{"compound": "β-Si3N4(0001) (6.0 NH2/nm², 6.0 NH/nm²)", "system": "N atom (in NH; bonded to H, and to N and Si of the surface) of reacted NH (turned into H3N2 (with NH2 from the slab, on Si)), surface coverage 0.67 nm⁻²", "method": "PBEsol ΔSCF on r²SCAN+rVV10 geometries", "remark": "not checked against measurements; other products may be lower", "N 1s core-level shift with respect to N bound to 3 H atoms in gaseous NH3 [eV]": -2.76}
{"compound": "Mo(110) surface with a 1/2 ML (2×1) oxygen overlayer in threefold sites", "system": "N atom (bonded to 2 C and Hf) of intact adsorbed HfCp(NMe2)3, surface coverage 0.89 nm⁻²", "method": "PBEsol ΔSCF on r²SCAN+rVV10 geometries", "remark": "not checked against measurements; at best metastable, as a reacted form is lower; the hole is probably overscreened in this small cell", "ΔBE(N 1s) vs. N bonded to 2 C and Hf in HfCp(NMe2)3(g) (adsorbate-free surface work function added) [eV]": 0.25}
{"compound": "(2×2) phase of fcc-site O on Ir(111) at 1/4 ML coverage", "system": "N atom (bonded to 2 C and Sn, and to Ir of the surface; one of 2 alike) of intact adsorbed Sn(NMe2)4, surface coverage 0.98 nm⁻²", "method": "PBEsol ΔSCF on r²SCAN+rVV10 geometries", "remark": "not checked against measurements; partly dissociated, with a bond stretched by over 18%", "N 1s core-level shift (CLS) from N bonded to 2 C and one Sn in the isolated Sn(NMe2)4 molecule, aligned to the vacuum level by adding the adsorbate-free slab's work function [eV]": 0.03}
{"compound": "Si3N4 with an overlayer of SiO2 (model 2)", "system": "N atom (bonded to 3 Si at 1.70 to 1.75 Å; 6.5 Å into the amorphous Si3N4 from the interface) in a stack", "method": "HSE06 ΔSCF", "remark": "atoms' shifts narrowly missed their lab check; one small model of the interface", "core-level shift (CLS) of N 1s from its mean binding energy at interior sites of the amorphous Si3N4 [eV]": 0.31}
{"compound": "Si3N4 on the polar faces of Al0.25Ga0.75N", "system": "N atom (bonded to 3 Si at 1.73 to 1.80 Å; 1.8 Å from the defect's centre; 1.7 Å into the amorphous Si3N4 from the interface at the N face (000-1) of Al0.25Ga0.75N) at a Si dangling bond (backed by three N) (charge +1; 0.6 Å into the amorphous Si3N4 from the interface at the N face (000-1) of Al0.25Ga0.75N) in a stack", "method": "HSE06 ΔSCF", "remark": "atoms' shifts narrowly missed their lab check; one small model of the interface", "defect-induced shift in the N 1s binding energy of the same atom [eV]": 0.62}
{"compound": "clean Si(100)-p(2×2) with buckled dimers", "system": "N atom (bonded to 2 H and N) of intact adsorbed N2H4, surface coverage 0.85 nm⁻²", "method": "PBEsol ΔSCF on r²SCAN+rVV10 geometries", "remark": "not checked against measurements; at best metastable, as a reacted form is lower; less sure, as electrons probably drifted into a level that the hole pulls down", "N 1s binding energy minus that of N bonded to 2 H and N in gaseous N2H4 [eV]": -0.72}
{"compound": "α-cristobalite SiO2 (101) with silanol number α_OH = 4.9 nm⁻² (single silanols)", "system": "N atom (in C4H13N2OZr; bonded to 2 C and Zr; accepting an H bond from O; one of 2 alike) of the adsorbed product of the step O-Zr(NMe2)3* + H2O → O-Zr(NMe2)2(OH)* + HNMe2 (earlier: Zr(NMe2)4 binds at O-H and loses NMe2 as HNMe2), surface coverage 0.61 nm⁻²", "method": "PBEsol ΔSCF on r²SCAN+rVV10 geometries", "remark": "not checked against measurements; the product may have lower forms", "change in N 1s binding energy from that of N bonded to 2 C and Zr in tetrakis(dimethylamino)zirconium vapour [eV]": 0.57}
{"compound": "hydroxyl-covered monoclinic ZrO2(-111) with a bridging OH density of 4.5 × 10¹⁴ cm⁻²", "system": "N atom (bonded to 2 C and Si, and to Zr of the surface; one of 2 alike) of intact adsorbed SiMe2(NMe2)2, surface coverage 0.75 nm⁻²", "method": "r²SCAN ΔSCF on r²SCAN+rVV10 geometries", "remark": "not checked against measurements; a bond of the surface opens", "N 1s binding energy shift relative to N bonded to 2 C and one Si in gas-phase SiMe2(NMe2)2 [eV]": 0.22, "ΔBE_initial(N 1s) vs. N bonded to 2 C and Si in SiMe2(NMe2)2(g) [eV]": 1.56, "final-state contribution to the N 1s binding-energy shift relative to N bonded to 2 C and Si in gas-phase SiMe2(NMe2)2 [eV]": -1.34}
{"compound": "wurtzite aluminum nitride", "system": "P_Al center, charge -2, atom: N with 1 P at 1.85 Å and 3 Al at 1.85 to 1.90 Å, 1.8 Å from the defect", "method": "HSE06 ΔSCF on r²SCAN geometries", "remark": "such values missed their lab check", "binding-energy shift of the N 1s photoemission peak from its position in the defect-free material [eV]": -0.72}
{"compound": "clean Ru(0001)", "system": "N atom (bonded to 2 C and Mo, and to Ru of the surface; one of 3 alike) of intact adsorbed Mo(NMe2)4, surface coverage 0.99 nm⁻²", "method": "r²SCAN ΔSCF on r²SCAN+rVV10 geometries", "remark": "not checked against measurements", "core-level N 1s binding-energy shift (relative to N bonded to 2 C and Mo in gaseous Mo(NMe2)4, after adding the adsorbate-free surface's work function) [eV]": 0.95, "initial-state part of the N 1s shift (relative to N bonded to 2 C and Mo in gaseous Mo(NMe2)4, after adding the adsorbate-free surface's work function) [eV]": 3.21, "final-state (screening) part of the N 1s shift (relative to N bonded to 2 C and Mo in gaseous Mo(NMe2)4, after adding the adsorbate-free surface's work function) [eV]": -2.26}
{"compound": "(0001) surface of 4H-SiC with every top-layer Si atom terminated by a single OH", "system": "N atom (in C8H25HfN4; bonded to 2 C and Hf; accepting an H bond from O; one of 2 alike) of reacted Hf(NMe2)4 (turned into C8H25HfN4 (with H from the slab, on O)), surface coverage 1.02 nm⁻²", "method": "r²SCAN ΔSCF on r²SCAN+rVV10 geometries", "remark": "not checked against measurements; an idealized termination; other products may be lower", "N 1s binding energy shift relative to N bonded to 2 C and one Hf in gas-phase TDMAH [eV]": -0.18, "nitrogen 1s chemical shift (initial-state part, relative to nitrogen bonded to 2 C and Hf in TDMAH vapour) [eV]": 0.88, "electronic relaxation contribution to the nitrogen 1s core-electron binding energy shift relative to N bound to 2 C and Hf in gas-phase Hf[N(CH3)2]4 [eV]": -1.06}
{"compound": "bare CoSi2(111) slab whose topmost trilayer is Si–Co–Si", "system": "N atom (bonded to 2 C and Si, and to Si of the surface; one of 2 alike) of intact adsorbed SiH2(NEt2)2, surface coverage 0.91 nm⁻²", "method": "PBEsol ΔSCF on r²SCAN+rVV10 geometries", "remark": "not checked against measurements; partly dissociated, with a bond stretched by over 18%; at best metastable, as a reacted form is lower", "core-level N 1s binding-energy shift (relative to N bonded to 2 C and Si in gaseous SiH2(NEt2)2, after adding the adsorbate-free surface's work function) [eV]": 0.11}
{"compound": "wurtzite gallium nitride", "system": "(v_N–As_N) defect complex, charge +3, atom: N with 4 Ga at 1.88 to 2.05 Å, 3.2 Å from the defect", "method": "HSE06 ΔSCF on r²SCAN geometries", "remark": "such values missed their lab check", "binding-energy shift of the N 1s photoemission peak from its position in the defect-free material [eV]": 1.39}
{"compound": "clean C54-TiSi2(001)", "system": "N atom (in C2H6NSn; bonded to 2 C and Sn) of reacted Sn(NMe2)4 (split into C2H6NSn (on Si and Ti), 2 × C2H6N (on Ti) and C2H6N (on Si)), surface coverage 0.64 nm⁻²", "method": "PBEsol ΔSCF on r²SCAN+rVV10 geometries", "remark": "not checked against measurements; the thin slab distorts; the surface is metastable, as it has a lower form; other products may be lower", "N 1s core-level shift (CLS) from N bonded to 2 C and one Sn in the isolated Sn(NMe2)4 molecule, aligned to the vacuum level by adding the adsorbate-free slab's work function [eV]": -1.75}
{"compound": "orthorhombic Hf0.5Zr0.5O2 between TiN(111) electrodes", "system": "N atom (bonded to 6 Ti at 2.13 to 2.16 Å; 3.0 Å from the defect's centre; 3.5 Å into the electrode from the electrode's outer plane that the polarization points towards) at an N vacancy (3.5 Å into the electrode from the electrode's outer plane that the polarization points towards) in a stack", "method": "PBEsol ΔSCF on r²SCAN geometries", "remark": "atoms' shifts narrowly missed their lab check; one small model of the interface; the stack's own moments are left out", "defect-induced shift in the N 1s binding energy of the same atom [eV]": 0.07, "initial-state component of the N 1s CLS vs. the same atom in the defect-free cell [eV]": 0.05, "core-hole screening contribution to the N 1s shift with respect to the same atom in the absence of the defect [eV]": 0.02}
{"compound": "OH-terminated m-HfO2(-111) (terminal OH: 2.3 nm⁻², bridging OH: 2.3 nm⁻²)", "system": "N atom (bonded to 2 C and Si, and to Hf of the surface) of intact adsorbed trimethyl(pyrrolidino)silane, surface coverage 0.76 nm⁻²", "method": "PBEsol ΔSCF on r²SCAN+rVV10 geometries", "remark": "not checked against measurements", "core-level N 1s binding-energy shift (relative to N bonded to 2 C and Si in gaseous SiMe3(NC4H8)) [eV]": 0.54}
{"compound": "pseudomorphic Al0.25Ga0.75N/GaN(0001)", "system": "N atom (bonded to 4 Ga at 1.94 to 1.96 Å; 5.0 Å from the defect's centre; 1.0 Å into the GaN from the interface at the N face (000-1) of GaN) at interstitial H (charge -1; 0.3 Å into the Al0.25Ga0.75N from the interface at the N face (000-1) of GaN) in a stack", "method": "PBEsol ΔSCF on HSE06 geometries", "remark": "atoms' shifts narrowly missed their lab check; one small model of the interface; the alloy is an ordered stand-in", "N 1s binding energy shift referenced to the average in the interior of defect-free GaN [eV]": -0.30, "N 1s initial-state shift with respect to the average binding energy in the interior of the GaN without the defect [eV]": -0.32, "final-state contribution to the N 1s binding-energy shift relative to the mean line inside defect-free GaN [eV]": 0.02}
{"compound": "bare MgO(100)", "system": "N atom (bonded to 2 C and Ti, and to Mg of the surface; N-C 1.46 Å, N-Ti 1.96 Å, N-surface Mg 2.36 Å) of intact adsorbed Ti(NMe2)4, coverage 0.71 per nm²", "method": "r²SCAN ΔSCF on r²SCAN+rVV10 geometries", "remark": "not checked against measurements", "N 1s BE shift (ref. N bonded to 2 C and Ti in TDMAT gas) [eV]": -0.04, "initial-state part of the N 1s shift (relative to N bonded to 2 C and Ti in gaseous Ti(NMe2)4) [eV]": 0.84, "final-state (screening) part of the N 1s shift (relative to N bonded to 2 C and Ti in gaseous Ti(NMe2)4) [eV]": -0.88}
{"compound": "clean Co(0001)", "system": "N atom (bonded to H and 2 C, and to Co of the surface) of intact adsorbed pyrrole, surface coverage 1.19 nm⁻²", "method": "PBEsol ΔSCF on r²SCAN+rVV10 geometries", "remark": "not checked against measurements", "core-level N 1s binding-energy shift (relative to N bonded to H and 2 C in gaseous pyrrole, after adding the adsorbate-free surface's work function) [eV]": -0.96}
{"compound": "clean Rh(111)", "system": "N atom (bonded to 2 C and Hf, and to Rh of the surface; one of 3 alike) of intact adsorbed Hf(NMe2)4, surface coverage 1.01 nm⁻²", "method": "RPBE ΔSCF on r²SCAN+rVV10 geometries", "remark": "not checked against measurements", "N 1s core-level shift relative to N bonded to 2 C and Hf in gas-phase Hf(NMe2)4 (adsorbate-free surface's work function added) [eV]": 0.63}
{"compound": "SiO2 on the polar faces of Al0.25Ga0.75N", "system": "N atom (bonded to 1 Si at 1.80 Å, 1 Al at 1.90 Å and 2 Ga at 1.95 to 1.98 Å; 0.7 Å into the Al0.25Ga0.75N from the interface at the N face (000-1) of Al0.25Ga0.75N) in a stack", "method": "PBEsol ΔSCF on HSE06 geometries", "remark": "atoms' shifts narrowly missed their lab check; one small model of the interface", "ΔE_B(N 1s) referenced to the average line position inside the Al0.25Ga0.75N [eV]": 0.44, "initial-state N 1s binding-energy shift with respect to the average line position in the Al0.25Ga0.75N interior [eV]": 0.06, "N 1s final-state shift vs. the mean BE inside the Al0.25Ga0.75N layer [eV]": 0.38}
{"compound": "TiN(001)/a-HfO2/TiN(001) (+5.2 O/nm²)", "system": "N atom (bonded to 1 N at 1.34 Å and 3 Ti at 1.94 to 2.01 Å; 2.6 Å from the defect's centre; 0.3 Å into the electrode from the electrode's outer plane) at interstitial F (2.3 Å into the electrode from the electrode's outer plane) in a stack", "method": "LAK ΔSCF on r²SCAN geometries", "remark": "atoms' shifts narrowly missed their lab check; one small model of the interface; the stack has a lower, rebuilt form; includes a wider rearrangement of the stack; atoms move off their sites; a lower structure may be missing", "defect-induced shift in the N 1s binding energy of the same atom [eV]": 0.46}
{"compound": "alpha-Al2O3", "space_group": "R-3c", "system": "N on O's site next to a vacancy of O, charge +1, atom: N with 4 Al at 1.84 to 1.93 Å, part of the defect", "method": "r²SCAN ΔSCF", "remark": "such values missed their lab check", "N 1s core-level binding energy shift relative to substitutional N on the O site in charge state -1 [eV]": 1.54, "initial-state contribution to the N 1s core-level shift relative to substitutional N on the O site in charge state -1 [eV]": 1.83, "final-state component of the N 1s CLS (vs. N_O with q = -1) [eV]": -0.29}
{"compound": "bare RuAl(110)", "system": "N atom (bonded to 3 F, and to Ru of the surface) of intact adsorbed NF3, coverage 1.00 per nm²", "method": "PBEsol ΔSCF on r²SCAN+rVV10 geometries", "remark": "not checked against measurements; at best metastable, as a reacted form is lower", "work-function-corrected N 1s binding energy shift vs. N with 3 bonded F neighbours in NF3 vapour (Φ of the adsorbate-free surface added) [eV]": -5.34}
{"compound": "clean Cu(111)", "system": "N atom (bonded to 2 C, and to Cu of the surface) of intact adsorbed pyridine, surface coverage 1.14 nm⁻²", "method": "PBEsol ΔSCF on r²SCAN+rVV10 geometries", "remark": "not checked against measurements", "core-level N 1s binding-energy shift (relative to N bonded to 2 C in gaseous pyridine, after adding the adsorbate-free surface's work function) [eV]": -0.49}
{"compound": "monoclinic ZrO2(010) between TiN(001) electrodes with 5.5 more O per nm²", "system": "N atom (bonded to 5 Ti at 2.03 to 2.27 Å; 3.1 Å from the defect's centre; in the electrode's outer plane) at interstitial O (1.8 Å into the monoclinic ZrO2(010) from the electrode's outer plane) in a stack", "method": "r²SCAN ΔSCF", "remark": "atoms' shifts narrowly missed their lab check; one small model of the interface; includes a wider rearrangement of the stack", "defect-induced shift in the N 1s binding energy of the same atom [eV]": -0.17}
{"compound": "distorted cubic TaN(100) without adsorbates", "system": "N atom (bonded to H and 2 Si, and to Ta of the surface) of intact adsorbed SiMe3(NHSiMe3), surface coverage 0.65 nm⁻²", "method": "PBEsol ΔSCF on r²SCAN+rVV10 geometries", "remark": "not checked against measurements; the thin slab distorts; the surface is metastable, as it has a lower form; the slab is probably too thin, so it may be 0.4 eV off; at best metastable, as a reacted form is lower; the hole is probably overscreened in this small cell", "core-level N 1s binding-energy shift (relative to N bonded to H and 2 Si in gaseous SiMe3(NHSiMe3), after adding the adsorbate-free surface's work function) [eV]": 0.00}
{"compound": "nitrided SiO2 on Si(001)", "system": "N atom (bonded to 3 Si at 1.75 to 1.78 Å; 3.4 Å from the defect's centre; 2.1 Å into the amorphous SiO2 from the interface) at a Si dangling bond (backed by three Si, a centre of the Pb family) (charge 0; spin moment 1 μB; 1.0 Å into the Si from the interface) in a stack", "method": "PBEsol ΔSCF on HSE06 geometries", "remark": "atoms' shifts narrowly missed their lab check; one small model of the interface; the mean of any spin-split line", "defect-induced shift in the N 1s binding energy of the same atom [eV]": -0.01}